Simulation summary

Ni(CH3CH(CH3)NCHCHNC(CH3)CH3)(iPr-dad) adsorbed on Ni(111) (iPr-dad: 1,4-diisopropyl-1,4-diazabutadiene) was studied in rev-vdW-DF2, where its nearest-neighbour distance from adsorbate Ni to surface Ni equals 2.34 Å, its nearest surface Ni distance from adsorbate N equals 1.91 Å, its nearest surface Ni distance from adsorbate C equals 1.98 Å, its r_max(C–C), adsorbate-internal bonds equals 1.54 Å, its max. C-N bond length (adsorbate) equals 1.51 Å and its d(Ni–N) in the adsorbate equals 1.89 Å.